SrNi2Zn2 (Fddd)
functional: DFT (r2SCAN)
quadrupole coupling size (Ni): 10.7 MHz
highest NQR line (Ni): 5.73 MHz
field gradient Vzz (Zn): 6.49 ×10²¹ V/m²
field gradient's asymmetry (Zn): 0.72
quadrupole coupling size (Zn): 19.1 MHz
highest NQR line (Zn): 5.30 MHz

Ir1 O6 Pt1 Sr2 (C2/m, #12)
functional: DFT (r2SCAN)
energy above hull: 35 meV/atom
cohesive energy: 5.11 eV/atom
density: 8.05 g/cm³
formation energy with spin-orbit coupling: -1.777 eV/atom

Ca1 Rh2 Sb2 (P4/nmm, #129)
functional: DFT (r2SCAN)
magnetic moment: 0.00 μB/atom

Au11 Ga1 La1 (C2/m, #12)
functional: DFT (r2SCAN)
resistivity times mean free path along worst axis: 23.5 ×10⁻¹⁶ Ω m²